compound	space group	system	functional	remark	result	lab value
Sr3Ti2SnO9	P-3m1	neutral Sr vacancy (site 1 of 2), 30-atom cell	DD-r²SCANH	doubtful: a hybrid seldom loses a moment, so this one has probably kept a false state from its start	computed largest eigenvalue gap in the neighborhood of the Fermi level 2.794 eV; computed energy gap between occupied and unoccupied states 0.000 eV; net spin magnetisation per cell 0.000 μ_B; maximum spin magnetic moment on a single atom 0.315 μ_B	-
β-NaBH4	No. 137	Zn incorporated on the B sublattice, 1 of 8 replaced	AM05	-	computed largest eigenvalue gap in the neighborhood of the Fermi level 4.626 eV; computed energy gap between occupied and unoccupied states 0.000 eV	-
spinel CdIn2O4	Fd-3m	-	DD-RSH-CAM	-	computed largest eigenvalue gap in the neighborhood of the Fermi level 3.637 eV; computed energy gap between occupied and unoccupied states 3.637 eV	-
Pb4SeTe3	No. 6	neutral Se antisite on the Te site (site 2 of 3), 32-atom supercell	DD-r²SCANH	-	computed largest eigenvalue gap in the neighborhood of the Fermi level 0.830 eV; computed energy gap between occupied and unoccupied states 0.830 eV	-
2H-YCuO2	P63/mmc	Pb substituting for Y, 1 in 8	r2SCAN meta-GGA	-	computed largest eigenvalue gap in the neighborhood of the Fermi level 2.562 eV; computed energy gap between occupied and unoccupied states 0.000 eV	undoped YCuO2 (phase not stated): optical gap = 3.5 eV
karrooite (MgTi2O5)	Cmcm	Na substituting for Mg, 1 in 6	LC-ωPBE	doubtful	computed largest eigenvalue gap in the neighborhood of the Fermi level 5.689 eV; computed energy gap between occupied and unoccupied states 5.689 eV	undoped MgTi2O5 (Cmcm): band gap = 3.6 eV (298 K)
In3P2As	P1	-	HSE06 hybrid DFT	-	computed largest eigenvalue gap in the neighborhood of the Fermi level 1.011 eV; computed energy gap between occupied and unoccupied states 1.011 eV	-
GaPb7S4Te4	No. 1	pair arrangement: intermediate	HSE06 hybrid DFT	-	computed largest eigenvalue gap in the neighborhood of the Fermi level 0.953 eV; computed energy gap between occupied and unoccupied states 0.953 eV	-
ScGa2Al3N6	No. 156	neutral vacancy on the N sublattice (site 2 of 6), 36-atom supercell	evGW0@r²SCAN	-	computed largest eigenvalue gap in the neighborhood of the Fermi level 1.643 eV; computed energy gap between occupied and unoccupied states 1.367 eV	-
TlHgAsS3	No. 64	Cd incorporated on the Tl sublattice, with 12.5% cadmium	HSE06 hybrid DFT	-	computed largest eigenvalue gap in the neighborhood of the Fermi level 1.080 eV; computed energy gap between occupied and unoccupied states 0.000 eV	-
ZrPd2O6	No. 162	Pt incorporated on the Pd sublattice, 1 of 6 replaced	DD-r²SCANH	-	computed largest eigenvalue gap in the neighborhood of the Fermi level 2.366 eV; computed energy gap between occupied and unoccupied states 2.366 eV	-
Fr4TlF5	No. 79	Cl incorporated on the F sublattice (5-fold site), 1 of 15 replaced	HISS	-	computed largest eigenvalue gap in the neighborhood of the Fermi level 5.966 eV; computed energy gap between occupied and unoccupied states 5.966 eV	-